CoGe2 (space group I4/mcm, No. 140), (101)-oriented surface, 7.5-Å-thick slab by DFT-LDA → WF 4.87 eV
Fe5Rh (space group C2/m), (100) surface, 8.6 Å film by DFT (PBEsol) → WF 4.06 eV
Y3Pt2PdIn2Sn (space group Amm2, No. 38), (010)-oriented surface, 13.3-Å-thick slab by DFT (r2SCAN) → WF 3.56 eV
LaPdCuSn2 (space group P4/nmm, No. 129), (100)-oriented surface, 9.0-Å-thick slab by DFT (PBEsol) → WF 4.14 eV
Ti3Co2Ga3 (space group P-62m, No. 189), (10-10)-oriented surface, 17.1-Å-thick slab by hybrid DFT (HSE06) → WF 4.07 eV
Sr2MgNiIn6 (space group P-3m1, No. 164), (10-10)-oriented surface, 6.0-Å-thick slab by DFT (r2SCAN) → WF 3.45 eV
BaScZn2 (space group P4/mmm, No. 123), (110)-oriented surface, 10.0-Å-thick slab by DFT (r2SCAN) → WF 2.67 eV
U2Co2Al (space group P4/mbm, No. 127), (100)-oriented surface, 10.5-Å-thick slab by DFT (PBEsol) → WF 3.09 eV
FePd2O6, freestanding sheet by DFT-LDA (remark: doubtful) → WF 7.35 eV
MnPtCuAl (space group F-43m), (110) surface, 6.4 Å film by vdW-DF-cx → WF 4.54 eV
Cd2SSe (space group Pmmn), (100) surface, 5.8 Å film by DFT-LDA → WF 5.29 eV
Sr2Pt2In (space group C2/c, No. 15), (100)-oriented surface, 14.9-Å-thick slab by r2SCAN+D3(BJ)-ATM → WF 2.81 eV
Y4AgZn (space group P4/mmm), (110) surface, 7.5 Å film by hybrid DFT (HSE06) → WF 2.96 eV
ordered ZrSb0.5As0.25P0.25 (space group P-3m1, No. 164), (11-20)-oriented surface, 9.6-Å-thick slab by hybrid DFT (HSE06) → WF 3.98 eV
V2RhPd2 (space group I4/mmm), (001) surface, 9.4 Å film by r2SCAN+D3(BJ) → WF 4.31 eV
BaCoSi2 (space group Pmmn, No. 59), (100)-oriented surface, 7.7-Å-thick slab by DFT (PBEsol) → WF 3.05 eV